Calculated properties

Formula  Space group  Functional  Remark  Result
CeGdAs  I4/mmm  DFT (r2SCAN)  -  L* 72; a* coordinate in CIELAB color space 2; CIELAB b* -1; CIELAB chroma C* 2
MnPdPt2  P4/mmm, No. 123  DFT (r2SCAN)  -  Mn 3d PDOS per atom integrated over occupied states 5.5; manganese 3d band centre (filled states only, Fermi level at zero) -2.79 eV; Pd 4d PDOS per atom integrated over occupied states 9.3; palladium 4d band centre (filled states only, Fermi level at zero) -3.07 eV; Pt 5d PDOS per atom integrated over occupied states 9.0; platinum 5d band centre (filled states only, Fermi level at zero) -3.20 eV
Fr2SnO3  Cmcm, No. 63  hybrid DFT (HSE06)  -  theoretical bandgap energy 3.7 eV
C10H6F4I2N2S  P-1, No. 2  r²SCAN+rVV10  -  shortest C–I distance 2.09 angstrom
Gd2CI  P63/mmc, No. 194  DFT (r2SCAN)  -  elastic constant C11 136 GPa; elastic constant C12 37.5 GPa; elastic constant C13 34.6 GPa; elastic constant C33 116 GPa; elastic constant C44 40.8 GPa
perovskite CaCrO3  -  r²SCAN+U  -  magnitude of the Cr quadrupole coupling constant 23.0 MHz; Cr NQR frequency ν_NQR (highest line) 11.9 MHz
MgScSe2  R-3m, No. 166  DFT (r2SCAN)  -  avg. Im ε_inter for λ from 800 to 2500 nm 3.8
Fr2AgF4  Cmce, No. 64  DFT (r2SCAN)  -  cell volume per atom 22 Å^3/atom
YbPdGa  Pnma  DFT (r2SCAN)  -  Ga 4s PDOS per atom integrated over occupied states 1.1; gallium 4s band centre (filled states only, Fermi level at zero) -6.58 eV; Ga 4p PDOS per atom integrated over occupied states 2.1; gallium 4p band centre (filled states only, Fermi level at zero) -2.61 eV
Mg2Ni5B2As  P4/mbm, No. 127  DFT (r2SCAN)  -  As 4p PDOS per atom integrated over occupied states 3.9; arsenic 4p band centre (filled states only, Fermi level at zero) -5.06 eV
CaGd4O7  P-1, No. 2  DFT (r2SCAN)  -  elastic constant C44 59.6 GPa; elastic constant C55 31.3 GPa; elastic constant C66 58.1 GPa; elastic constant C14 10.2 GPa; elastic constant C15 -0.9 GPa; elastic constant C16 -0.1 GPa
Sc2ZrZn6  P6/mmm, No. 191  DFT (r2SCAN)  -  slope of ln(magnetic moment) vs. ln(volume) 1.67; inverse volume compressibility 92.9 GPa
Ca2PdAg  P4/mmm, No. 123  DFT (r2SCAN)  -  unscreened Drude plasma energy 5.52 eV; minimum principal-axis bare plasma energy ħω_p,min 5.45 eV; lowest-energy plasmon 10.32 eV; plasmonic FOM (−Re ε/Im ε) at 633 nm 1.6; α_s (opaque sample) 29 %; visible light transmittance of a 10 nm film 51 %
Ba2SbTe5  I4mm, No. 107  r²SCAN+rVV10  -  shear modulus G 16.7 GPa; Young's modulus E 43.7 GPa; lateral contraction ratio ν 0.31; density ρ 5.71 g/cm3; inverse volume compressibility 35.9 GPa; A_U 0.84
TlFeVS3  P21/m  DFT (r2SCAN)  -  mean Bader charge on thallium atoms 0.65 e; mean Bader charge on iron atoms 0.91 e; mean Bader charge on vanadium atoms 1.46 e; mean Bader charge on sulfur atoms -1.01 e
CsPmMgTe3  P21/m, No. 11  r²SCAN+rVV10 shifted to the HSE06 gap  4f levels left out  theoretical blueshift of the absorption onset from the bandgap 0.34 eV; direct-transition absorption onset at α = 10 × 10⁴ cm⁻¹ 2.87 eV; direct absorption coefficient at 589 nm 0.00 per μm; ideal PCE at 0.5 μm absorber thickness (direct transitions only) 8.7 %
Fe2Pd6Au  C2/m, No. 12  DFT (r2SCAN)  -  plasma frequency ω_p 4.57 eV; v_F,rms 4.31 ×10⁵ m/s; ρλ 14.4 ×10⁻¹⁶ Ω m²; lowest Drude plasma frequency 4.07 eV; ω_p,max 5.13 eV; figure of merit ρλ along the optimal transport axis 12.6 ×10⁻¹⁶ Ω m²
Ti3Ni2Rh  P2/m  DFT (r2SCAN)  -  ρλ product along the least favorable axis 15.6 ×10⁻¹⁶ Ω m²
Ti5WCo4  P4/mmm, No. 123  DFT (r2SCAN)  -  net μ_spin (SOC) 2.90 μB per formula unit
ErPt2Si2  P4/nmm, No. 129  DFT (r2SCAN)  -  bulk modulus 171 GPa
BiSb3  Pmm2, No. 25  r²SCAN+rVV10  -  hyperbolic spectral bandwidth Δ(ħω) 0.19 eV; avg. Im ε_inter for λ from 800 to 2500 nm 72
CaTa4Se8  R-3m  DFT (r2SCAN)  -  formation energy per atom -1.0 eV atom⁻¹
BaMg6Tl2  P4/mmm, No. 123  DFT (r2SCAN)  -  Ba-5d N(E_F) per eV per Ba atom 0.52; Tl-6s N(E_F) per eV per Tl atom 0.052; Tl-6p N(E_F) per eV per Tl atom 0.67
Sm-123 (Sm-123)  -  DFT (r2SCAN)  -  ε_1 at 633 nm 2.1; imaginary permittivity ε″ at 633 nm 3.6